Computed values

## fragmentation of an isolated Ru(CO)$_{3}$(NH$_{3}$) molecule into Ru(CO)$_{2}$(NH$_{3}$)⁻ and CO upon electron attachment
CCSD(T)//ωB97X-D3(BJ) results
remark: not checked against measurements; some of this molecule's thresholds have a large triples correction
thermochemical reaction threshold ΔE(0 K): 0.91 eV

## reaction Pt(CH3)3(Cp)* → Pt(CH3)3* + (Cp)* on Si-terminated PtSi(011) (axes b < a < c) precovered with 15.8 Si per nm², surface cell area 1.58 nm²
RPBE//rev-vdW-DF2 results
remark: the search may have missed a lower arrangement of the layer; DFT didn't follow the whole path; the reactant is unbound in this method, so this means little
energy barrier for the surface reaction from the adsorbed initial state: 0.75 eV

## a-Si$_{2}$N$_{2}$O with 1.7 NH$_{2}$/nm², 3.4 OH/nm² and 3.4 NH/nm², O atom (in O2; bonded to O; accepting an H bond from N) of reacted O3 (split into O2 (on Si) and H2NO (with NH2 from the slab, with no bond to the surface)), surface concentration Γ = 0.85 nm⁻²
HSE06 ΔSCF on r2SCAN+rVV10 geometries results
remark: not checked against measurements; one small patch, and a learned potential made the glass; the surface is metastable, as it has a lower form; other products may be lower; less sure, as electrons probably drifted into a level that the hole pulls down
core-level O 1s binding-energy shift relative to O bonded to 2 O in gaseous O$_{3}$: -10.61 eV

## α-cristobalite SiO$_{2}$ cut along the (101) plane and hydroxylated to 4.9 Q³ Si–OH groups per nm², etch step (*O)SiF3 + HCl(g) + H2O(g) → *OH + H2O(g) + SiClF3(g) (HCl breaking the last Si-O back bond, with H2O as the proton's relay; once the site has reacted with 2 HF), 1.63 nm² surface cell
HSE06-D3(BJ)//r2SCAN+rVV10 results
remark: r2SCAN+rVV10 missed its lab check on barriers; a higher saddle may lie on the way; a proton is already shared or passed in the adsorbed state; the saddle covers only a later part of the step; the saddle may be that of another motion
activation barrier relative to the adsorbed reactants: 1.15 eV
effective barrier (largest energy rise from an earlier to a later state along the pathway, including desorption): 1.64 eV

## beta-Si$_{3}$N$_{4}$, $\mathrm{Si_{N}}$-$\mathrm{Si_{N}}$ pair, charge -1, spin 1/2, on the N site with 3 Si at a mean 1.73 Å and the N site with 3 Si at a mean 1.73 Å, about C1 symmetry, nucleus: Si with 3 N at 1.73 Å and 1 Si at 2.19 Å, 3.81 Å from the atom with the most spin
DFT-HSE06 results
remark: this charge is never the stable one
integrated spin magnetization in the atom's Voronoi volume: 0.013 electrons
spin-up minus spin-down s occupation in the atom's PAW sphere: 0.004 electrons
spin-up minus spin-down p occupation in the atom's PAW sphere: 0.004 electrons
d-projected spin magnetization within the atom's PAW sphere: 0.001 electrons

## a (001) superlattice of rock-salt MgO and ZnO, 2 and 1 cation planes in turn, stress-free, space group I4/mmm, pseudocubic axes a ≤ b
DFT (LDA) results
remark: the same calculation in PBEsol on the r2SCAN+rVV10 structure missed its lab check
aa component of the electronic dielectric tensor: 3.78
clamped-ion permittivity along the b axis: 3.78
clamped-ion dielectric constant in the c direction: 3.67

## bare Pt(111) surface, C atom (in C2H5Zn; bonded to 2 H, C and Zn) of the adsorbed product of the step ZnEt2 → ZnEt* + Et*, surface concentration Γ = 0.94 nm⁻²
RPBE ΔSCF on r2SCAN+rVV10 geometries results
remark: its lab check passed, but had no case like this; the program warned about the relaxation's electronic state; the product may have lower forms
E$_{B}$(C 1s) (E$_{F}$ = 0, calibrated to one experimental line): 282.83 eV

## monoclinic ZrO$_{2}$ in P2$_{1}$/c, No. 14, $\mathrm{Si_{Zr}}$-$\mathrm{Si_{Zr}}$ pair, charge +1, spin 1/2, about C1 symmetry, nucleus: O with 2 Si at 1.66 to 1.88 Å and 1 Zr at 2.37 Å, 4.26 Å from the atom with the most spin
DD-PBE0 on HSE06 geometries results
remark: the sign means little, as η is near 1
electric quadrupole interaction constant eQV_zz/h of O-17: -4.22 MHz

## reaction Al(CH3)3* → Al(CH3)2* + CH3* on Al-terminated γ-TiAl(110) precovered with 3.7 CH3CH(CH3)O per nm², surface cell area 1.37 nm²
harmonic transition-state theory on rev-vdW-DF2 results
remark: this method missed its lab check on clean surfaces' barriers; the layer rearranges into a higher form than its reference, and a lower one may exist; the search may have missed a lower arrangement of the layer; the barrier may be far too high, as the top wasn't joined to the reactant; no saddle, as the path falls straight to the products
log10 of the site-normalized backward rate constant in s⁻¹ at unit coverages, 300 °C: -0.7
log10 γ (reaction probability per gas-phase collision with the surface, no blocking by the layer, 300 °C): -8.7

## bare Al(111) surface, W atom (bonded to 5 Cl, and to 4 Al of the surface) of intact adsorbed WCl5, surface concentration Γ = 0.91 nm⁻²
r2SCAN on r2SCAN+rVV10 geometries results
remark: may be in another magnetic state
Bader charge on W in the ground state: 0.46 e
Bader charge on W in the core-hole state, including the charge of the hole: 0.06 e
adsorbate Bader electron gain in the core-hole state (overstates charge transfer): 1.24

## monoclinic HfO$_{2}$ in P2$_{1}$/c, No. 14, $\mathrm{La_{Hf}}$-$\mathrm{W_{Hf}}$ pair, defect charge -2, electron spin 3/2, point symmetry ~C1
DD-PBE0 on HSE06 geometries results
net spin magnetization summed over all Hf sites: 0.11 electrons
net spin magnetization summed over all La sites: 0.01 electrons
net spin magnetization summed over all O sites: 0.66 electrons
net spin magnetization summed over all W sites: 2.22 electrons

## initially clean Cu(100) with 1.0 Cl atoms added per nm², recoil ejection of CuCl from the surface, recoil of 5.193 eV along the outward normal given to the entire CuCl group with the ligands it shares with neighbours, 8 Cu–Cu and 3 Cl–Cu surface bonds, Cu 1.67 Å beneath the top atom, cell area 1.01 nm², 0 K, one trajectory
r2SCAN molecular dynamics results
normal component of the CuCl kinetic energy after 186.65 fs: 0.50 eV